- AlGaN2 (space group P3m1): r2SCAN meta-GGA hole Fröhlich polaron binding energy 140 meV, Fröhlich binding energy for electrons 57 meV